DFT results

compound	symmetry	system	theory	remark	result
hydrogenation of hfac* by NH3* to hfacH* and NH2* on Rh(111)	-	Hhfac: hexafluoroacetylacetone (enol), hfac: hexafluoroacetylacetonate	harmonic transition-state theory on r2SCAN+rVV10//rev-vdW-DF2	the same calculation in rev-vdW-DF2 missed its lab check on barriers; the slab's lower magnetic state isn't used	log10 kb (s⁻¹ per site, unit coverages) at 300 °C 8.0
(111) facet of CaF2	-	ligand transfer F* + SiCl4 → Cl* + SiFCl3, which hands Cl to a top Ca atom (originally bonded to 7 F), 1.52 nm^2 surface supercell	rev-vdW-DF2//r2SCAN+rVV10	r2SCAN+rVV10 missed its lab check on barriers; this method's largest rise lies between other states	activation energy from the adsorbed state 0.39 eV; ETS relative to the separated reactants 0.11 eV; ETS − E_intermediate for the reverse step 1.06 eV; Ea,overall (largest rise from any state to a later one, incl. desorption) 0.49 eV
K + Ca system (two neutral atoms in free space)	-	spin-polarized (unrestricted), lowest state found	scalar-relativistic r2SCAN	-	net number of unpaired spins at a separation of 3.25 Å 1; net number of unpaired spins at a separation of 3.5 Å 1; net number of unpaired spins at a separation of 3.75 Å 1
zirconium	P63/mmc	substitutional As solute on the Zr site at the (0001) deformation fault (I2)	r²SCAN	this method missed its lab check	Δγ per 1% of sites (dilute random solution estimate) -26.4 mJ/m²
Ir(MeCp) adsorbed on Ir(111) precovered with 5.0 O per nm²	-	cell cross-section 1.61 nm^2	rev-vdW-DF2	-	net Bader charge of the adsorbate 0.44 e; Δφ on adsorption -1.07 eV; maximum harmonic vibrational wavenumber of the adsorbate 3154 cm^-1
vapor-phase elimination of atomic Cl from WHCl5 to give WHCl4	-	-	r2SCAN-D4//ωB97X-D3(BJ)	not checked against measurements	bond cleavage energy at 0 K 2.43 eV
gaseous RhCp(C2Me2)(CO)	-	C2Me2: 2-butyne	PBE0-D3(BJ)	-	shortest Rh-C distance, centre to ligand 1.816 angstrom; maximum centre–ligand Rh–C bond distance 2.307 angstrom; intrinsic atomic orbital charge on the central Rh 0.64 e; Q_Bader of the central Rh 0.49 e
amorphous InGaZnO4 quenched at 270 K/ps	-	O atom (bonded to 1 In, 1 Ga and 2 Zn; 3.61 Å from the defect) at an O vacancy holding one H (charge -1; as H on metal; the missing O was bonded to 1 In, 1 Ga and 2 Zn; nearest metals Ga at 1.9 Å, Zn at 2.4 Å, Zn at 2.5 Å, In at 2.9 Å and Ga at 3.4 Å)	LAK on r2SCAN geometries	such values missed their lab check; a learned potential made the glass; it may ionize in a larger cell; metals trap two of the electrons, and in HSE06 such forms are almost never as stable as charge +1	C_Q(¹⁷O) -1.61 MHz
gaseous AlMe2Cl(PH3)	-	-	PBE0-D3(BJ)	-	Al-C bond length (central atom to ligand) 1.956 angstrom; Al-Cl bond length (central atom to ligand) 2.159 angstrom; Al-P bond length (central atom to ligand) 2.554 angstrom; intrinsic atomic orbital charge on the central Al 0.95 e; Q_Bader of the central Al 2.33 e
wurtzite aluminum nitride	-	Al vacancy (VAl), charge -1, spin 1, about Cs symmetry, nucleus: Al with 4 N at 1.86 to 1.90 Å, 1.89 Å from the atom with the most spin	HSE06	-	quadrupole coupling constant CQ(²⁷Al) -4.63 MHz; ηQ 0.76; spin density integrated over the atom's Voronoi cell 0.003 electrons; atomic s spin population ρs (PAW sphere) -0.003 electrons; local p-channel spin population (PAW-sphere projection) -0.005 electrons; d-orbital spin population in the atom's PAW sphere 0.004 electrons
Si(100)-(2×1), with one H on each dimer atom	-	etch step (*Si)2Si(OH)2 + H2O(g) + H2O(g) → (*Si)Si(OH)3 + *SiH + H2O(g) (H2O breaking the Si-Si back bond, with a second H2O as the proton's relay; once the site has reacted with 1 H2O), 1.18 nm² cell	r2SCAN+rVV10	-	Si-O separation at the saddle point (bond formed in the reaction) 1.67 angstrom; O-H separation at the saddle point (bond formed in the reaction) 1.03 angstrom; Si-H separation at the saddle point (bond formed in the reaction) 2.47 angstrom; r‡(O-H), shorter of two cleaved bonds 1.01 angstrom; O-H interatomic distance at the saddle point, longer of two bonds the reaction breaks 1.52 angstrom; r‡(Si-Si), bond cleaved in the reaction 3.66 angstrom
reaction HF + Si(OH)(GeH3)(SiH3)2 → SiF(OH)(GeH3)(SiH3) + SiH4 in aqueous solution	-	1 mol dm⁻³ in pure water, undissociated forms, no explicit solvent	ωB97M-V/C-PCM//B3LYP-D4	checked against only a few measurements	ΔG_rxn at 25 °C -136.0 kJ/mol
h-boron nitride	P63/mmc	Cr-on-B substitution (CrB)	HSE06	-	distance between Cr and its nearest neighbor N in the +1 charge state 1.77 angstrom; off-centre displacement of the Cr atom at charge +1 1.00 angstrom; distance between Cr and its nearest neighbor N in the 0 charge state 1.83 angstrom; off-centre displacement of the Cr atom at charge 0 1.05 angstrom; distance between Cr and its nearest neighbor N in the -1 charge state 1.90 angstrom; off-centre displacement of the Cr atom at charge -1 1.10 angstrom
amorphous In-Ga oxide (In:Ga = 2:1)	-	O atom (bonded to 5 In; 3.21 Å from the defect) at an O vacancy (charge 0; the missing O was bonded to 4 In; nearest metals In at 1.9 Å, In at 2.1 Å, In at 2.2 Å, In at 2.6 Å and In at 3.6 Å)	LAK on r2SCAN geometries	such values missed their lab check; a learned potential made the glass; it may ionize in a larger cell	C_Q(¹⁷O) -1.86 MHz
cadmium(II) sulfide	P63mc	four-layer ABC-stacked (cubic) inclusion on (0001), for the two interfaces together	r²SCAN	-	normal displacement across the fault (positive for expansion) 0.022 angstrom; electron potential-energy step across the fault, towards the cation face -0.157 eV
freestanding (001)-oriented tetragonal ZrO2 (P42/nmc) thin film with a thickness of 8 cation layers	-	indices for (a, b, c) = (3.6, 3.6, 5.2) Å, 2 H2O(ads) per 26 Å² on each side	HSE06 on r2SCAN+rVV10 geometries	not checked against measurements; it may have no barrier to the lower form; sensitive to the arrangement of H; only metastable	magnitude of the vacuum-level step across the film 0.01 eV; IP − IP_bare (each from the bulk valence band edge and averaged over both faces) -1.32 eV